At the r2SCAN level, Hf diffusion in bulk Ir (remark: this method missed its lab check) shows a migration barrier of the pair of substitutional Hf and a vacancy on Ir sites of 2.68 eV.